Computed values

At the LAK on r2SCAN geometries level, an O atom (neighbours Zn at 1.88 Å (which has 2 O), Zn at 2.01 Å (3 O), Ga at 2.05 Å (5 O), Zn at 2.23 Å (4 O); 2.55 Å from the defect) at an O vacancy holding one H (charge 0; as H on metal; the missing O was bonded to 4 Zn; nearest metals Zn at 1.8 Å, Zn at 1.8 Å, Zn at 2.2 Å, Zn at 2.7 Å and Zn at 3.3 Å) in amorphous ternary oxide containing gallium and zinc in a mole ratio of 1 to 5 (remark: not checked against measurements; a learned potential made the glass; it may ionize in a larger cell; this form is never the stable one in HSE06) shows an isotropic ¹⁷O hyperfine coupling of -59.5 MHz, a principal ¹⁷O hyperfine value (smallest in size) of -48.1 MHz, a principal ¹⁷O hyperfine value (middle in size) of -48.5 MHz and a principal ¹⁷O hyperfine value (largest in size) of -81.9 MHz.

According to LAK on r2SCAN geometries, an O atom (neighbours Ga at 2.05 Å (which has 5 O), In at 2.08 Å (5 O), In at 2.14 Å (4 O); 2.84 Å from the defect) at an O vacancy (charge +1; the missing O was bonded to 3 In; nearest metals In at 1.9 Å, In at 2.2 Å, In at 2.3 Å, Ga at 3.0 Å and Zn at 3.1 Å) in amorphous In-Ga-Zn oxide (In:Ga:Zn = 4:2:3) (remark: not checked against measurements; a learned potential made the glass; it may ionize in a larger cell; this form is never the stable one in HSE06) has an isotropic ¹⁷O hyperfine coupling of -48.8 MHz, a principal ¹⁷O hyperfine value (smallest in size) of -38.5 MHz, a principal ¹⁷O hyperfine value (middle in size) of -38.8 MHz and a principal ¹⁷O hyperfine value (largest in size) of -69.2 MHz.

At the LAK on r2SCAN geometries level, an O atom (neighbours Ga at 1.80 Å (which has 3 O), Ga at 1.83 Å (4 O), Zn at 2.01 Å (4 O); 2.52 Å from the defect) at an O vacancy (charge +1; the missing O was bonded to 3 Ga; nearest metals Ga at 1.9 Å, Ga at 1.9 Å, Ga at 2.2 Å, Ga at 2.9 Å and Zn at 3.4 Å) in a-InGaZnO₄ cooled at a rate of 3 × 10¹² K/s (remark: not checked against measurements; a learned potential made the glass; this form is never the stable one in HSE06) shows an isotropic ¹⁷O hyperfine coupling of -47.4 MHz, a principal ¹⁷O hyperfine value (smallest in size) of -34.3 MHz, a principal ¹⁷O hyperfine value (middle in size) of -34.9 MHz and a principal ¹⁷O hyperfine value (largest in size) of -73.0 MHz.

At the HSE06 on r2SCAN geometries level, an O atom (neighbours Ga at 1.84 Å (which has 4 O), Zn at 1.96 Å (4 O), Zn at 2.01 Å (4 O); H at 2.17 Å; 2.17 Å from the defect) at interstitial H (charge 0; as H on metal; nearest metals Zn at 1.8 Å, Zn at 2.3 Å, Zn at 2.4 Å, Ga at 2.7 Å and Ga at 2.8 Å) in amorphous Ga-Zn oxide (Ga:Zn = 1:2) (remark: a learned potential made the glass; the structure isn't a minimum in HSE06; this form is never the stable one in HSE06) shows an isotropic ¹⁷O hyperfine coupling of -57.0 MHz, a principal ¹⁷O hyperfine value (smallest in size) of -24.0 MHz, a principal ¹⁷O hyperfine value (middle in size) of -24.0 MHz and a principal ¹⁷O hyperfine value (largest in size) of -124 MHz.

According to r²SCAN, an O atom (neighbours Zn at 1.99 Å (which has 4 O), In at 2.15 Å (6 O), In at 2.20 Å (5 O), In at 2.31 Å (6 O); 2.74 Å from the defect) at an O vacancy holding two H (charge +1; as two H on metals; the missing O was bonded to 4 In and 1 Zn; nearest metals Zn at 1.9 Å, In at 2.4 Å, In at 2.6 Å, In at 2.8 Å and In at 2.8 Å) in amorphous ternary oxide containing indium and zinc in a mole ratio of 5 to 1 (remark: a learned potential made the glass; the structure isn't a minimum in HSE06; this form is never the stable one in HSE06) has an isotropic ¹⁷O hyperfine coupling of -12.7 MHz, a principal ¹⁷O hyperfine value (smallest in size) of -3.0 MHz, a principal ¹⁷O hyperfine value (middle in size) of -3.1 MHz and a principal ¹⁷O hyperfine value (largest in size) of -32.2 MHz.

According to HSE06 on r2SCAN geometries, an O atom (neighbours Ga at 1.86 Å (which has 4 O), In at 2.07 Å (4 O), In at 2.08 Å (5 O); 1.92 Å from the defect) at an O vacancy (charge +1; the missing O was bonded to 4 In; nearest metals In at 2.2 Å, In at 2.3 Å, In at 2.3 Å, Ga at 3.3 Å and Ga at 3.6 Å) in amorphous In-Ga oxide (In:Ga = 1:2) (remark: not checked against measurements; a learned potential made the glass; it may ionize in a larger cell; this form is never the stable one in HSE06) has an isotropic ¹⁷O hyperfine coupling of -115 MHz, a principal ¹⁷O hyperfine value (smallest in size) of -107 MHz, a principal ¹⁷O hyperfine value (middle in size) of -108 MHz and a principal ¹⁷O hyperfine value (largest in size) of -132 MHz.

At the r²SCAN level, an O atom (neighbours Zn at 1.90 Å (which has 2 O), Ga at 1.97 Å (5 O), Zn at 2.07 Å (3 O), Zn at 2.16 Å (5 O); 2.45 Å from the defect) at an O vacancy holding one H (charge 0; as H on metal; the missing O was bonded to 1 Ga and 3 Zn; nearest metals Zn at 1.8 Å, Ga at 1.8 Å, Zn at 2.9 Å, Zn at 3.4 Å and Zn at 3.4 Å) in amorphous mixed oxide of indium, gallium and zinc in the atomic proportions 1:1:2 (remark: not checked against measurements; a learned potential made the glass; this form is never the stable one in HSE06) shows an isotropic ¹⁷O hyperfine coupling of -35.8 MHz, a principal ¹⁷O hyperfine value (smallest in size) of -26.5 MHz, a principal ¹⁷O hyperfine value (middle in size) of -26.7 MHz and a principal ¹⁷O hyperfine value (largest in size) of -54.2 MHz.

According to LAK on r2SCAN geometries, an O atom (neighbours Ga at 1.79 Å (which has 4 O), Ga at 1.86 Å (3 O), Ga at 1.89 Å (4 O); 2.98 Å from the defect) at an O vacancy (charge +1; the missing O was bonded to 3 Ga; nearest metals Ga at 1.8 Å, Ga at 2.1 Å, Ga at 3.0 Å, Ga at 3.2 Å and Ga at 3.3 Å) in non-crystalline Ga₂O₃ (remark: not checked against measurements; a learned potential made the glass; this form is never the stable one in HSE06) has an isotropic ¹⁷O hyperfine coupling of -44.3 MHz, a principal ¹⁷O hyperfine value (smallest in size) of -36.2 MHz, a principal ¹⁷O hyperfine value (middle in size) of -36.6 MHz and a principal ¹⁷O hyperfine value (largest in size) of -59.9 MHz.

At the HSE06 on r2SCAN geometries level, an O atom (neighbours Ga at 1.83 Å (which has 4 O), Ga at 1.89 Å (3 O), Ga at 1.94 Å (5 O); 2.97 Å from the defect) at an O vacancy (charge +1; the missing O was bonded to 3 Ga; nearest metals Ga at 1.8 Å, Ga at 1.9 Å, Ga at 2.5 Å, Zn at 3.1 Å and Ga at 3.4 Å) in amorphous ternary oxide containing gallium and zinc in a mole ratio of 5 to 1 (remark: not checked against measurements; a learned potential made the glass; this form is never the stable one in HSE06) shows an isotropic ¹⁷O hyperfine coupling of -68.2 MHz, a principal ¹⁷O hyperfine value (smallest in size) of -58.0 MHz, a principal ¹⁷O hyperfine value (middle in size) of -58.8 MHz and a principal ¹⁷O hyperfine value (largest in size) of -87.9 MHz.

According to r²SCAN, an O atom (neighbours Zn at 1.98 Å (which has 4 O), In at 2.01 Å (3 O), In at 2.11 Å (5 O); 3.01 Å from the defect) at an O vacancy (charge +1; the missing O was bonded to 3 In; nearest metals In at 1.7 Å, In at 2.2 Å, In at 2.3 Å, Ga at 3.1 Å and Zn at 3.4 Å) in amorphous mixed oxide of indium, gallium and zinc in the atomic proportions 2:3:1 (remark: not checked against measurements; a learned potential made the glass; this form is never the stable one in HSE06) has an isotropic ¹⁷O hyperfine coupling of -41.2 MHz, a principal ¹⁷O hyperfine value (smallest in size) of -32.8 MHz, a principal ¹⁷O hyperfine value (middle in size) of -33.0 MHz and a principal ¹⁷O hyperfine value (largest in size) of -57.7 MHz.

According to HSE06 on r2SCAN geometries, an O atom (neighbours Zn at 1.87 Å (which has 4 O), Zn at 1.90 Å (3 O), Zn at 1.91 Å (4 O); 2.73 Å from the defect) at an O vacancy (charge +1; the missing O was bonded to 4 Zn; nearest metals Zn at 1.9 Å, Zn at 2.0 Å, Zn at 2.8 Å, Zn at 2.9 Å and Zn at 3.2 Å) in amorphous mixed oxide of indium, gallium and zinc in the atomic proportions 1:3:6 (remark: not checked against measurements; a learned potential made the glass; this form is never the stable one in HSE06) has an isotropic ¹⁷O hyperfine coupling of -52.5 MHz, a principal ¹⁷O hyperfine value (smallest in size) of -39.1 MHz, a principal ¹⁷O hyperfine value (middle in size) of -39.6 MHz and a principal ¹⁷O hyperfine value (largest in size) of -78.8 MHz.

At the LAK on r2SCAN geometries level, an O atom (neighbours Zn at 1.94 Å (which has 4 O), Zn at 1.98 Å (4 O), Zn at 2.08 Å (4 O), In at 2.13 Å (3 O); 4.25 Å from the defect) at an O vacancy holding one H (charge 0; as H on metal; the missing O was bonded to 2 In and 2 Zn; nearest metals Zn at 2.0 Å, In at 2.1 Å, In at 2.4 Å, Zn at 3.0 Å and Zn at 3.1 Å) in amorphous ternary oxide containing indium and zinc in a mole ratio of 1 to 3 (remark: not checked against measurements; a learned potential made the glass; this form is never the stable one in HSE06) shows an isotropic ¹⁷O hyperfine coupling of -40.1 MHz, a principal ¹⁷O hyperfine value (smallest in size) of -28.3 MHz, a principal ¹⁷O hyperfine value (middle in size) of -28.4 MHz and a principal ¹⁷O hyperfine value (largest in size) of -63.7 MHz.

At the HSE06 on r2SCAN geometries level, an O atom (neighbours Ga at 1.80 Å (which has 4 O), In at 2.16 Å (5 O), In at 2.18 Å (6 O); 3.27 Å from the defect) at an O vacancy (charge +1; the missing O was bonded to 3 In and 1 Zn; nearest metals Zn at 1.9 Å, In at 2.1 Å, In at 2.2 Å, In at 2.8 Å and Zn at 3.0 Å) in amorphous mixed oxide of indium, gallium and zinc in the atomic proportions 5:1:3 (remark: not checked against measurements; a learned potential made the glass; it may ionize in a larger cell; this form is never the stable one in HSE06) shows an isotropic ¹⁷O hyperfine coupling of -67.7 MHz, a principal ¹⁷O hyperfine value (smallest in size) of -60.3 MHz, a principal ¹⁷O hyperfine value (middle in size) of -60.3 MHz and a principal ¹⁷O hyperfine value (largest in size) of -82.4 MHz.

According to LAK on r2SCAN geometries, an O atom (neighbours Zn at 1.94 Å (which has 4 O), In at 2.11 Å (5 O), In at 2.17 Å (6 O), In at 2.17 Å (6 O); 2.59 Å from the defect) at interstitial H (charge 0; as H on metal; nearest metals Zn at 1.7 Å, In at 2.7 Å, In at 2.7 Å, In at 2.8 Å and In at 3.0 Å) in amorphous mixed oxide of indium, gallium and zinc in the atomic proportions 4:1:1 (remark: a learned potential made the glass; this form is never the stable one in HSE06) has an isotropic ¹⁷O hyperfine coupling of -23.0 MHz, a principal ¹⁷O hyperfine value (smallest in size) of -13.3 MHz, a principal ¹⁷O hyperfine value (middle in size) of -13.6 MHz and a principal ¹⁷O hyperfine value (largest in size) of -42.2 MHz.

At the LAK on r2SCAN geometries level, an O atom (neighbours Ga at 1.91 Å (which has 4 O), Ga at 1.94 Å (4 O), Ga at 1.96 Å (4 O); 2.22 Å from the defect) at an O vacancy (charge +1; the missing O was bonded to 3 Ga; nearest metals Ga at 1.6 Å, Ga at 1.8 Å, Ga at 1.9 Å, Ga at 3.3 Å and Zn at 3.5 Å) in amorphous ternary oxide containing gallium and zinc in a mole ratio of 2 to 1 (remark: not checked against measurements; a learned potential made the glass; it may ionize in a larger cell; this form is never the stable one in HSE06) shows an isotropic ¹⁷O hyperfine coupling of -120 MHz, a principal ¹⁷O hyperfine value (smallest in size) of -111 MHz, a principal ¹⁷O hyperfine value (middle in size) of -112 MHz and a principal ¹⁷O hyperfine value (largest in size) of -138 MHz.

At the HSE06 on r2SCAN geometries level, an O atom (neighbours Zn at 2.00 Å (which has 4 O), Zn at 2.04 Å (4 O), In at 2.07 Å (4 O), In at 2.43 Å (5 O); 3.27 Å from the defect) at an O vacancy (charge +1; the missing O was bonded to 2 In and 2 Zn; nearest metals In at 2.1 Å, Zn at 2.2 Å, In at 2.3 Å, Zn at 2.5 Å and Zn at 3.5 Å) in amorphous mixed oxide of indium, gallium and zinc in the atomic proportions 2:1:1 (remark: not checked against measurements; a learned potential made the glass; it may ionize in a larger cell; this form is never the stable one in HSE06) shows an isotropic ¹⁷O hyperfine coupling of -46.3 MHz, a principal ¹⁷O hyperfine value (smallest in size) of -33.6 MHz, a principal ¹⁷O hyperfine value (middle in size) of -33.8 MHz and a principal ¹⁷O hyperfine value (largest in size) of -71.5 MHz.

At the HSE06 on r2SCAN geometries level, an O atom (neighbours Zn at 1.91 Å (which has 5 O), Zn at 2.01 Å (4 O), Zn at 2.04 Å (5 O), Zn at 2.09 Å (4 O); 2.38 Å from the defect) at interstitial H (charge 0; as H on metal; nearest metals Zn at 1.8 Å, Zn at 1.9 Å, Zn at 2.6 Å, Ga at 2.6 Å and Zn at 3.0 Å) in amorphous mixed oxide of indium, gallium and zinc in the atomic proportions 2:1:3 (remark: a learned potential made the glass; the structure isn't a minimum in HSE06; this form is never the stable one in HSE06) shows an isotropic ¹⁷O hyperfine coupling of -56.6 MHz, a principal ¹⁷O hyperfine value (smallest in size) of -38.1 MHz, a principal ¹⁷O hyperfine value (middle in size) of -38.1 MHz and a principal ¹⁷O hyperfine value (largest in size) of -93.5 MHz.

At the HSE06 on r2SCAN geometries level, an O atom (neighbours In at 2.02 Å (which has 4 O), In at 2.10 Å (6 O), In at 2.12 Å (4 O); 3.11 Å from the defect) at an O vacancy (charge +1; the missing O was bonded to 3 In and 1 Ga; nearest metals In at 2.1 Å, In at 2.1 Å, Ga at 2.4 Å, In at 2.6 Å and In at 3.6 Å) in amorphous ternary oxide containing indium and gallium in a mole ratio of 3 to 1 (remark: not checked against measurements; a learned potential made the glass; it may ionize in a larger cell; this form is never the stable one in HSE06) shows an isotropic ¹⁷O hyperfine coupling of -45.8 MHz, a principal ¹⁷O hyperfine value (smallest in size) of -38.9 MHz, a principal ¹⁷O hyperfine value (middle in size) of -39.0 MHz and a principal ¹⁷O hyperfine value (largest in size) of -59.5 MHz.

According to LAK on r2SCAN geometries, an O atom (neighbours Zn at 1.92 Å (which has 4 O), Zn at 2.07 Å (5 O), In at 2.15 Å (5 O), In at 2.24 Å (6 O); 2.36 Å from the defect) with the most spin in its sphere at interstitial H (charge 0; as H on metal; nearest metals Zn at 1.7 Å, In at 1.9 Å, In at 2.8 Å, Zn at 2.9 Å and Zn at 3.0 Å) in amorphous mixed oxide of indium, gallium and zinc in the atomic proportions 3:1:2 (remark: a learned potential made the glass; the structure isn't a minimum in HSE06; this form is never the stable one in HSE06) has an isotropic ¹⁷O hyperfine coupling of -28.7 MHz, a principal ¹⁷O hyperfine value (smallest in size) of 0.5 MHz, a principal ¹⁷O hyperfine value (middle in size) of 1.0 MHz and a principal ¹⁷O hyperfine value (largest in size) of -87.6 MHz.

At the LAK on r2SCAN geometries level, an O atom (neighbours Zn at 2.02 Å (which has 4 O), Zn at 2.03 Å (4 O), In at 2.08 Å (4 O), In at 2.29 Å (6 O); 5.34 Å from the defect) at an O vacancy (charge +1; the missing O was bonded to 2 In and 2 Zn; nearest metals Zn at 2.1 Å, Zn at 2.2 Å, In at 2.3 Å, In at 2.6 Å and Zn at 3.3 Å) in amorphous ternary oxide containing indium and zinc in a mole ratio of 1 to 2 (remark: not checked against measurements; a learned potential made the glass; it may ionize in a larger cell; this form is never the stable one in HSE06) shows an isotropic ¹⁷O hyperfine coupling of -39.9 MHz, a principal ¹⁷O hyperfine value (smallest in size) of -30.2 MHz, a principal ¹⁷O hyperfine value (middle in size) of -30.5 MHz and a principal ¹⁷O hyperfine value (largest in size) of -59.1 MHz.

At the r²SCAN level, an O atom (neighbours Ga at 1.83 Å (which has 4 O), Zn at 1.93 Å (4 O), Zn at 1.96 Å (4 O); 2.37 Å from the defect) at interstitial H (charge 0; as H on metal; nearest metals Zn at 1.8 Å, Ga at 1.9 Å, Ga at 2.8 Å, Ga at 2.8 Å and Zn at 3.1 Å) in amorphous mixed oxide of indium, gallium and zinc in the atomic proportions 1:3:2 (remark: a learned potential made the glass; this form is never the stable one in HSE06) shows an isotropic ¹⁷O hyperfine coupling of -31.0 MHz, a principal ¹⁷O hyperfine value (smallest in size) of 5.0 MHz, a principal ¹⁷O hyperfine value (middle in size) of 6.0 MHz and a principal ¹⁷O hyperfine value (largest in size) of -104 MHz.

According to r²SCAN, an O atom (neighbours Ga at 1.86 Å (which has 4 O), Ga at 1.91 Å (3 O), In at 2.07 Å (5 O); 2.64 Å from the defect) at an O vacancy holding one H (charge 0; as H on metal; the missing O was bonded to 3 In and 1 Ga; nearest metals Ga at 1.6 Å, In at 2.3 Å, In at 2.5 Å, In at 3.6 Å and Ga at 3.8 Å) in amorphous In-Ga-Zn oxide (In:Ga:Zn = 3:1:1) (remark: not checked against measurements; a learned potential made the glass; it may ionize in a larger cell; this form is never the stable one in HSE06) has an isotropic ¹⁷O hyperfine coupling of -130 MHz, a principal ¹⁷O hyperfine value (smallest in size) of -121 MHz, a principal ¹⁷O hyperfine value (middle in size) of -121 MHz and a principal ¹⁷O hyperfine value (largest in size) of -150 MHz.

According to r²SCAN, an O atom (neighbours Ga at 1.91 Å (which has 3 O), In at 2.16 Å (6 O), In at 2.26 Å (5 O); 2.95 Å from the defect) at an O vacancy (charge +1; the missing O was bonded to 1 In, 2 Ga and 1 Zn; nearest metals Ga at 1.8 Å, In at 1.9 Å, Ga at 2.5 Å, Zn at 2.6 Å and Ga at 3.8 Å) in amorphous mixed oxide of indium, gallium and zinc in the atomic proportions 1:2:1 (remark: not checked against measurements; a learned potential made the glass; this form is never the stable one in HSE06) has an isotropic ¹⁷O hyperfine coupling of -53.0 MHz, a principal ¹⁷O hyperfine value (smallest in size) of -39.3 MHz, a principal ¹⁷O hyperfine value (middle in size) of -39.7 MHz and a principal ¹⁷O hyperfine value (largest in size) of -79.9 MHz.

At the HSE06 on r2SCAN geometries level, an O atom (neighbours Ga at 1.92 Å (which has 4 O), Ga at 1.96 Å (3 O), Zn at 1.97 Å (4 O), Zn at 2.07 Å (4 O); 3.31 Å from the defect) at an O vacancy (charge +1; the missing O was bonded to 2 Ga and 1 Zn; nearest metals Ga at 1.9 Å, Zn at 1.9 Å, Ga at 2.5 Å, Zn at 3.0 Å and Ga at 3.4 Å) in amorphous ternary oxide containing gallium and zinc in a mole ratio of 1 to 1 (remark: not checked against measurements; a learned potential made the glass; this form is never the stable one in HSE06) shows an isotropic ¹⁷O hyperfine coupling of -57.5 MHz, a principal ¹⁷O hyperfine value (smallest in size) of -46.8 MHz, a principal ¹⁷O hyperfine value (middle in size) of -47.2 MHz and a principal ¹⁷O hyperfine value (largest in size) of -78.4 MHz.